[r2SCAN+rVV10] non-crystalline AlN, one Ar atom, at one cell's bottleneck, in a ring of 6 Al and 6 N atoms, centred 1.68 Å from the nearest atom of the undisturbed glass, closest contact Ar to N 2.36 Å (remark: a learned potential made the glass; bonds of the glass change; a lower path may be missing): length of the activated jump = 2.0 Å, greatest start-to-end displacement of an atom of the glass matrix in the activated hop = 1.2 Å, hopping barrier for that one jump from its shallower minimum, using coarser settings = 1.10 eV, single-jump Ea from the more stable side (coarser settings) = 1.18 eV
[r2SCAN-D4//ωB97X-D3(BJ)] gas-phase dissociative electron attachment e⁻ + Cr(CO)4(SMe2) → Cr(CO)4⁻ + Me2S (remark: not checked against measurements): thermodynamic energy threshold E_thr at 0 K = -0.39 eV
[r2SCAN meta-GGA] gallium zinc oxide (amorphous, 5 Ga per 1 Zn), O atom (bonded to 3 Ga; 2.89 Å from the defect) at an O vacancy (charge 0; the missing O was bonded to 3 Ga; nearest metals Ga at 1.5 Å, Ga at 1.6 Å, Ga at 2.1 Å, Ga at 3.6 Å and Ga at 3.7 Å) (remark: not checked against measurements; a learned potential made the glass; with the core hole its sign may differ): initial-state O 1s core-level shift (CLS) from the mean O binding energy in the defect-free film = -0.09 eV, initial-state oxygen 1s core-electron binding energy minus that of the same atom without the defect = -0.07 eV
[harmonic transition-state theory on r2SCAN+rVV10//rev-vdW-DF2] the reaction CH2CCH2* → CH2CCH* + H* on Hf/N-terminated HfN(100) (remark: the same calculation in rev-vdW-DF2 missed its lab check on barriers): log10(kf/s⁻¹) at 200 °C = 2.0, log10(kf/s⁻¹) at 300 °C = 4.0, log10(kf/s⁻¹) at 400 °C = 5.5, log10 of the site-normalized backward rate constant in s⁻¹ at unit coverages, 300 °C = 3.6, log10 of the probability of reaction per surface impingement from the gas at 300 °C = 0.0
[RPBE ΔSCF on r2SCAN+rVV10 geometries] CoSi2(111) (bare, Si-Co-Si termination), C atom (bonded to 3 H and N) of intact adsorbed HNEtMe, θ = 0.91 nm⁻² (remark: not checked against measurements): core-level C 1s binding-energy shift (relative to C bonded to 3 H and N in gaseous HNEtMe, after adding the adsorbate-free surface's work function) = -0.18 eV
[r2SCAN meta-GGA] amorphous phase of In-Ga-Zn-O with 4:1:1 cation stoichiometry, Ga atom (bonded to 4 O; 2.35 Å from the defect) at an O vacancy holding two H (charge 0; as two H on metals; the missing O was bonded to 4 In; nearest metals In at 2.1 Å, In at 2.2 Å, In at 2.3 Å, In at 2.4 Å and Ga at 3.2 Å) (remark: not checked against measurements; a learned potential made the glass; with the core hole its sign may differ): initial-state Ga 1s core-level shift (CLS) from the mean Ga binding energy in the defect-free film = -0.12 eV, initial-state gallium 1s core-electron binding energy minus that of the same atom without the defect = 0.01 eV
[RPBE//rev-vdW-DF2] the reaction 1/3 [CuCl]3(g) + 1/2 HCHO(g) → Cu(s) + 1/2 CO(g) + HCl(g) (remark: this method missed its lab check, putting depositions too far uphill): reaction energy from total electronic energies = 0.17 eV, reaction free energy at 200 °C with each gas at 1 bar = -0.28 eV, reaction free energy at 300 °C with each gas at 1 bar = -0.35 eV, reaction free energy at 400 °C with each gas at 1 bar = -0.43 eV
[RPBE ΔSCF on r2SCAN+rVV10 geometries] bare Ni(111), surface Ni atom (bonded to 9 Ni, and to Mo of the adsorbate; 0.2 Å below the adsorbate-free surface's top heavy atom) beside the adsorbed product of the step MoCl5 → MoCl4* + Cl*, coverage 1.20 per nm² (remark: its lab check passed, but had no case like this; its calibration, in a metal, may not carry over; the product may have lower forms; about the mean of a spin-split line): binding energy of the Ni 2p3/2 photoemission line (zero at the Fermi level, calibrated using one measured line) = 852.44 eV
[DD-PBE0 on HSE06 geometries] ferroelectric orthorhombic HfO2, Y_Hf defect, charge 0, spin 1/2, about C1 symmetry, nucleus: Hf with 7 O at 2.02 to 2.22 Å, 2.2 Å from the atom with the most spin (remark: a lower, rearranged state exists; the defect's images may have set the spin's place; the electron may be partly the host's own): integrated spin magnetization in the atom's Voronoi volume = -0.018 electrons
[r2SCAN meta-GGA] gallium zinc oxide (amorphous, 2 Ga per 1 Zn), O atom (bonded to 1 Ga and 3 Zn; to 1 Ga and 2 Zn without the defect; 3.97 Å from the defect) at interstitial H (charge +1; as a hydroxyl; nearest metals Ga at 2.3 Å, Ga at 2.6 Å, Ga at 2.7 Å, Ga at 3.1 Å and Ga at 3.3 Å) (remark: not checked against measurements; a learned potential made the glass; includes a lasting rearrangement of the glass; without the cell's charged background, about 0.2 eV higher per unit of positive charge; with the core hole its sign may differ): initial-state O 1s core-level shift (CLS) from the mean O binding energy in the defect-free film = 0.09 eV, initial-state oxygen 1s core-electron binding energy minus that of the same atom without the defect = 0.62 eV
[r2SCAN meta-GGA] hexagonal La2O3 (P-3m1), Hf on La's site next to Zr on La's site, in its lowest form at each charge (remark: not checked against measurements): algebraically smallest eigenvalue of Pij, the elastic dipole tensor, in the +2 charge state with EF at the valence-band edge (positive if the crystal expands) = -19.8 eV, median eigenvalue of Pij for q = +2 and EF = Ev (positive = lattice expansion) = -13.4 eV, largest principal value of the elastic dipole tensor in charge state +2 with the Fermi level at the VBM (positive for lattice expansion) = -0.7 eV
[RPBE//rev-vdW-DF2] the reaction CH3OH* → CH2OH* + H* on Rh(100): ETS − EIS, with the adsorbed reactant as initial state = 0.72 eV, transition-state energy relative to the gas-phase reactant = 0.64 eV
[HSE06 hybrid DFT] V_Al near the Si3N4/Al0.25Ga0.75N interface on the polar faces of Al0.25Ga0.75N, 1.4 Å deep in Al0.25Ga0.75N from interface 2, the N-polar (000-1) face of Al0.25Ga0.75N in contact with Si3N4, 4-fold N coordinated (remark: one site in one model; includes a wider rearrangement of the stack; not converged with the cell's size; this method missed its lab check; includes rebonding): defect transition level above the valence band of Al0.25Ga0.75N for charge -1 → -2, without lattice relaxation after the transition = 3.76 eV, reorganization energy in the final charge state, q = -1 → -2 = 1.71 eV, configuration coordinate displacement ΔQ for the -1/-2 transition = 18.2 amu^½ Å
[r2SCAN+rVV10//rev-vdW-DF2] C adatom on Ni/Si-terminated NiSi(111) with 8.6 CO per nm² preadsorbed, cell cross-section 1.16 nm^2 (remark: the same calculation in rev-vdW-DF2 missed its lab check on clean surfaces; the surface itself rearranges): energy of formation from CH4(g) and H2(g) = 2.30 eV, E_ads − E_ads(clean surface), positive if weaker = 0.37 eV
[PBEsol on HSE06 geometries] alpha-Al2O3 (R-3c), Tc_Al defect, charge +3, spin 1/2, about C1 symmetry, nucleus: Tc with 6 O at 1.76 to 1.97 Å, part of the defect and with the most spin (remark: not checked against measurements): quadrupole coupling constant CQ of ⁹⁹Tc = -34.2 MHz
[TASK] N on O's site near the interface of amorphous HfO2 on amorphous InGaZn4O7, 0.7 Å into the amorphous HfO2 from interface 2, at a site bonded to 3 Hf (remark: one site in one model; not converged with the cell's size; the same calculation in HSE06 missed its lab check): defect effective U parameter centered on charge state 0 = -0.44 eV
[HSE06 ΔSCF on r2SCAN geometries] indium zinc oxide (amorphous, 1 In per 5 Zn), Zn atom (with a share of the trapped electrons; neighbours O at 1.93, 1.99 and 2.00 Å; nearest metal Zn at 2.43 Å; 2.31 Å from the defect) at interstitial H (charge -1; as a hydroxyl; nearest metals Zn at 2.0 Å, Zn at 2.3 Å, Zn at 2.5 Å, Zn at 2.5 Å and Zn at 2.8 Å) (remark: not checked against measurements; a learned potential made the glass; it may ionize in a larger cell; metals trap two of the electrons, and in HSE06 such forms are almost never as stable as charge +1; without the cell's charged background, about 0.2 eV higher per unit of positive charge): Zn 2p XPS binding energy shift vs. the mean over Zn atoms in the defect-free film = -0.30 eV
[LAK on r2SCAN geometries] amorphous phase of In-Ga-Zn-O with 1:3:6 cation stoichiometry, Ga atom (bonded to 4 O; 3.68 Å from the defect) at an O vacancy with one H 2.4 Å away (charge -1; as H on metal; the missing O was bonded to 2 In, 1 Ga and 1 Zn; the metals nearest to the vacant site are In at 1.7 Å, Ga at 1.9 Å, Zn at 2.3 Å, In at 2.6 Å and Zn at 3.4 Å) (remark: such values missed their lab check; a learned potential made the glass; it may ionize in a larger cell; metals trap two of the electrons, and in HSE06 such forms are almost never as stable as charge +1): ⁷¹Ga quadrupolar coupling constant C_Q = -14.2 MHz
[DD-PBE0 on HSE06 geometries] Si, Rh_i defect, charge +1, spin 1, about Td symmetry, nucleus: Si with 4 Si at 2.33 to 2.40 Å and 1 Rh at 2.48 Å, 2.48 Å from the atom with the most spin, mean of 4 alike (remark: the isotropic part lacks core polarization): ²⁹Si isotropic hyperfine coupling constant = -6.67 MHz, axial spin-dipolar term b of the ²⁹Si A-tensor (A∥ = a_iso + 2b) = 3.85 MHz
[rev-vdW-DF2] α-cristobalite SiO2(101) with a single-silanol density of 4.9 nm⁻², band of the bend of OH bonded to Si (the highest in wavenumber of 3 such; one mode per cell) at the reacting site after the step O-H* + SiPh(OMe)3 → O-SiPh(OMe)2* + MeOH, supercell cross-section 1.6 nm² (remark: not checked against measurements; the product may have lower forms): absolute IR intensity A per cell (E-field perpendicular to the surface) = 8.8 km/mol
[r2SCAN on HSE06 geometries] rutile SnO2 (P42/mnm), Bi on Sn's site, charge 0, spin 1/2, about D2h symmetry, nucleus: Sn with 6 O at 2.04 to 2.07 Å, 3.76 Å from the atom with the most spin, mean of 4 alike: integrated spin magnetization in the atom's Voronoi volume = 0.003 electrons
[PBEsol on HSE06 geometries] GaN, O_N-v_N associate, charge +1, spin 1/2, about Cs symmetry, nucleus: Ga with 2 N at 1.96 Å and 1 O at 2.10 Å, with the most spin: nuclear quadrupole coupling constant (NQCC) of gallium-69 = 45.0 MHz, integrated spin magnetization in the atom's Voronoi volume = 0.195 electrons
[TASK] Ga vacancy near the interface of SiO2 on polar Al0.25Ga0.75N, interface 1 (SiO2 against metal-polar (0001) Al0.25Ga0.75N), 5.8 Å into Al0.25Ga0.75N, bonded to 4 N (remark: one site in one model; not converged with the cell's size; an unsure charge correction; the same calculation in HSE06 missed its lab check): Et − Ev (-1/-2), Al0.25Ga0.75N = 1.45 eV, Et − Ev (-2/-3), Al0.25Ga0.75N = 1.80 eV
[LAK with a full core hole on r2SCAN geometries] amorphous In-Ga oxide (In:Ga = 1:5), O atom (neighbours Ga at 1.89 Å (which has 4 O), Ga at 1.93 Å (5 O), In at 2.25 Å (6 O), Ga at 2.26 Å (5 O)), defect-free, quenched sample 6, 1 eV broadening, energy scale calibrated to ZnO's measured peak (remark: not checked against measurements; a learned potential made the glass): O K-edge XANES peak height (absolute cross section, peak 1 of 3) = 1.31 Mb, O K-edge absorption cross section at the 2nd of 3 peaks = 0.71 Mb, O K-edge XAS peak height (absolute cross section, 3rd of 3 peaks) = 0.72 Mb
[TASK on r2SCAN+rVV10 geometries] a shorted capacitor of polar (Pca21) ZrO2 (111) between Ru(0001) electrodes, 6 cation planes thick, hcp Ru strained to fit the film, abrupt single-domain model, polarization counted from cubic fluorite, with 1/2 O added for each outermost cation at its top interface, polarized away from the top interface (remark: not checked against measurements): electron barrier shift ΔΦe at the upper interface (nonstoichiometric minus stoichiometric) = 0.56 eV
[DD-r2SCAN] 4H-SiC (P63mc), C on Si's site next to a vacancy of Si, on the hexagonal site of Si and the hexagonal site of Si, net spin 1 μB at charge +1 and 0 μB at charge 0 (remark: the same atoms are lower as another defect; may be a broken-symmetry spin state; the spin is unsure): (+/0) thermodynamic transition level above the valence band edge = 0.41 eV, (+/0) thermodynamic transition level below the conduction band edge = 3.09 eV
[LAK with a full core hole on r2SCAN geometries] InGaZnO4 (amorphous, quench rate = 270 K/ps), O atom (of a hydroxyl; neighbours Zn at 2.09 Å (which has 4 O), In at 2.28 Å (6 O), In at 2.52 Å (6 O); H at 0.977 Å; 0.98 Å from the defect) at interstitial H (charge +1; as a hydroxyl; nearest metals Zn at 2.4 Å, Zn at 2.6 Å, In at 2.7 Å, Ga at 3.0 Å and In at 3.0 Å) (remark: such values missed their lab check; a learned potential made the glass; includes a lasting rearrangement of the glass): O K-edge onset energy relative to that of the same atom in the defect-free cell = 1.41 eV, O K-edge absorption centroid shift relative to the same atom without the defect = 0.58 eV
[RPBE//r2SCAN+rVV10] (111) facet of CdF2, reaction Cd* + 2 F* + SiBr4(g) → Cd vacancy + CdFBr(g) + SiFBr3(g) at a top Cd atom (originally bonded to 7 F), 1.50 nm^2 surface supercell (remark: r2SCAN+rVV10 missed its lab check on which materials etch): total reaction energy per atom removed = 0.94 eV
[RPBE//r2SCAN+rVV10] amorphous Si3N4 surface terminated with 4.3 NH2 and 4.3 NH per nm², etch step (*N)2SiF2 + HF(g) + HF(g) → (*N)SiF3 + *NH + HF(g) (HF breaking the Si-N back bond, with a second HF as the proton's relay; once the site has reacted with 1 HF), 1.16 nm² slab cell, reaction at the Si with starting bonds of 1.59 and 1.61 Å to F and 1.73 and 1.75 Å to N, of which the 1.73 Å one is cleaved (remark: not checked against measurements; a proton is already shared or passed in the adsorbed state; one patch of a glass that a learned potential made; one site of one small amorphous model; the surface is metastable, as it has a lower form): co-adsorption energy of the two reactant molecules (negative if bound) = -0.89 eV
[r2SCAN+rVV10] HCl-covered Cu2O(111) (9.7 HCl/nm², initially bare), 1.24 nm^2 surface supercell (remark: a rebuilt layer, which a real surface needn't reach): valence band maximum of the slab's upper half relative to vacuum = -5.28 eV, lowest unoccupied state in the upper half of the slab, referenced to the vacuum level = -4.06 eV
[r2SCAN meta-GGA] rocksalt-structured AlN with 8.33% of its cation sites taken by Sr and 8.33% by Ti, fully relaxed, single Al40Sr4Ti4N48 SQS (remark: not checked against measurements): lattice parameter a = 4.199 Å
[optB88-vdW//rev-vdW-DF2] CH3CH2I adsorbed on a Ru(0001) slab already carrying 1.9 chd per nm², 1.59 nm² cell, chd: 1,3-cyclohexadiene (remark: the same calculation in rev-vdW-DF2 missed its lab check on clean surfaces; the clean surface's cell may differ in width): E_ads − E_ads(clean surface), positive if weaker = 0.05 eV